Computed values

BaAg3Au2 in P6/mmm | DFT (r2SCAN) | magnetization M: 0.00 μB per atom
Cu3PO4 in P-3m1 | r2SCAN+rVV10 | magnetization M: 0.00 μB per atom
KNaTiCl6 in P21 | r2SCAN+U+rVV10 | magnetization M: 0.00 μB per atom
Mg7Si2B10 in P-6m2 | DFT (r2SCAN) | magnetization M: 0.00 μB per atom